First-principles data

* adsorbed CH3Cl on Si-terminated NbSi2(10-12): rev-vdW-DF2 shortest Cl-Nb distance (adsorbate Cl, surface Nb) 2.79 Å, longest C–H bond in the adsorbed species 1.10 Å, d_C–Cl of the adsorbed species 1.81 Å